DFT-r2SCAN gives the (11-20) surface of In3Al2As5 (R3m, rhombohedral) (thickness t = 4.2 Å) a surface energy of 0.52 J/m2. PBE+D3(BJ) gives the (11-20) surface of MgZnO2 (R3m) (4.9 Å film) (remark: doubtful: it includes the strain energy of another functional's geometry) a surface energy of 1.53 J/m2.